First-principles data

| compound | symmetry | functional | result |
|---|---|---|---|
| TaNb2S6 | C2/m | r²SCAN+rVV10 | average QTAIM charge of Ta 2.10 e; average QTAIM charge of Nb 1.76 e; average QTAIM charge of S -0.94 e |
| CaMn3O5 | P21/m | r²SCAN+U | average QTAIM charge of Ca 1.58 e; average QTAIM charge of Mn 1.69 e; average QTAIM charge of O -1.33 e |
| Fe1 Ir2 Ru1 | I4/mmm, tetragonal | r²SCAN | average QTAIM charge of Fe 0.77 e; average QTAIM charge of Ru 0.14 e; average QTAIM charge of Ir -0.45 e |
| Ba5Te4Se | Immm | r²SCAN+rVV10 | average QTAIM charge of Ba 1.42 e; average QTAIM charge of Te -1.41 e; average QTAIM charge of Se -1.46 e |